| compound | case | method | remark | IR intensity per cell with the field normal to the surface [km/mol] |
|---|---|---|---|---|
| hydroxylated α-cristobalite SiO2(101) (single silanols, 4.9 OH/nm²) | band of the bend of OH bonded to Si (the 2nd highest in wavenumber of 4 such; one mode per cell) at the reacting site after the step O-H* + Si(nPr)(OMe)3 → O-Si(nPr)(OMe)2* + MeOH, simulation cell of 1.6 nm² | r²SCAN+rVV10 | not checked against measurements; the product may have lower forms | 5.7 |